* SnSO4 [Pnma]: hybrid DFT (HSE06) theoretical band gap E_g 5.4 eV
* RbTeO3 [R3m]: DFT (r2SCAN) theoretical minimum direct energy gap 1.07 eV
* Mg3NiPt2Sn3 intermetallic [I-4m2], wavelength: 633, thickness: 10: r2SCAN, for the best-conducting or the mean polarisation (remark: above a zero of ε1 at 3.05 eV that is too damped to count) ħω_p of the lowest plasmon (most conductive polarisation or polarisation average) 15.22 eV
* TaHf2O2N3 [Cmcm]: r2SCAN with independent particles and HSE06's gap electronic contribution to the relative permittivity at the independent-particle level 5.91, constringence 15.9, polarization anisotropy of the absorption onset 1.43 eV, photovoltaic efficiency limit for an absorber thickness of 500 nm 3.9 %, absorption coefficient at 589 nm 0.00 per μm
* SrPbI4 (strontium lead iodide) [Pmc21]: DFT (r2SCAN) high-frequency dielectric constant 5.56
* AgDy3GeS7 [P63]: r2SCAN, for one domain at 0 K magnitude of d_33 along [001] 48.6 pC/N
* CaSr6H12Br2 [P-6]: DFT (r2SCAN) ε_s 12
* La3CuSnSe7 [P63]: DFT (r2SCAN) theoretical density 5.97 g/cm3, energy above the lowest-energy combination of other phases -32 meV/atom, E_coh per atom 4.70 eV atom⁻¹ [measured: density = 6.1208 g/cm³ (hexagonal, calculated from X-ray cell)]